formula	case	theory	remark	C_Q(¹⁷O) [MHz]
amorphous InGaZnO4 of low density (5.24 g/cm³)	O atom (bonded to 2 In and 1 Ga at 1.84 to 2.12 Å), defect-free, quenched sample 1	r²SCAN with semicore states	such values missed their lab check; a learned potential made the glass	4.46